Simulation summary

Crystal	Symmetry	System	Theory	Remark	Surface formation energy [J m-2]
La3GeSe2	Immm	(103) surface	r2SCAN	-	0.6
spinel manganese chromite	-	(100)-oriented surface	r2SCAN+U	-	1.5
V5B6	Cmmm	(111) surface	r2SCAN	-	3.3
Cu16Mg7PtS8Se24Si8	No. 8	(111)-oriented surface	r2SCAN	-	0.5
C5Sc4Ti2	No. 12	(20-1)-oriented surface	r2SCAN	-	1.6
CsCu2Se4V	No. 40	(010)-oriented surface	r2SCAN	-	0.1
BaCs2O7Ta2	No. 139	(001)-oriented surface	r2SCAN+rVV10	-	0.2
As2CdMg2	No. 51	(212)-oriented surface	r2SCAN	-	0.5
CuAlS2	Pna21	(100) surface	r2SCAN+rVV10	-	0.8
Ge3Se4	No. 12	(100)-oriented surface	r2SCAN	-	0.1
V3Be2Si	Cmcm	(130) surface	r2SCAN	-	2.9
ordered Mg0.2Cd0.8O	No. 87	(001)-oriented surface	r2SCAN	-	0.8
LiO3Zr2	No. 193	(11-21)-oriented surface	r2SCAN	may be polar	1.7
Si2ON2 (disilicon dinitride oxide)	No. 46	(110)-oriented surface	r2SCAN	-	2.3
H3NO3W	No. 7	(10-2)-oriented surface	r2SCAN+rVV10	may be polar	1.1
Pd2SiZn	No. 4	(100)-oriented surface	r2SCAN	-	1.3
Sr2MgTeO6	C2/m	(100) surface	r2SCAN	-	1.4
RaTiO3	P63/mmc	(20-23) surface	r2SCAN+rVV10	may be polar	1.5
Nb4S9	No. 160	(0001)-oriented surface	r2SCAN+rVV10	-	0.1
ZnHPTeO6	P21	(100) surface	r2SCAN+D4	-	0.5
Sc2ZrN	Immm	(010) surface	r2SCAN	-	1.4
N12Sc3WZr8	No. 12	(001)-oriented surface	r2SCAN	-	1.4
hexagonal tricopper arsenide	No. 185	(10-10)-oriented surface	r2SCAN+rVV10	perhaps lowered by a distortion	0.9
BaIr3Sc4Zn	No. 129	(001)-oriented surface	PBEsol	-	0.2
Al3As3GaGe2Sb	No. 160	(11-23)-oriented surface	r2SCAN	-	0.8
C21Sc17Ta4Ti4	No. 2	(011)-oriented surface	r2SCAN	-	2.1
Fe4B	P-421c	(102) surface	r2SCAN	-	2.4
F5GaNa2	No. 63	(100)-oriented surface	r2SCAN	-	0.4
TlGaTe2 (thallium gallium telluride)	No. 140	(110)-oriented surface, another cut	r2SCAN+rVV10	may be polar	0.6
MgAl3As3Te	P3m1	(11-22) surface	r2SCAN+rVV10	-	0.8
Pt6CuGe	Fm-3m	(111) surface	r2SCAN	-	1.5
Au3Cs2Cu3S4	No. 164	(01-13)-oriented surface	r2SCAN+rVV10	may be polar	0.5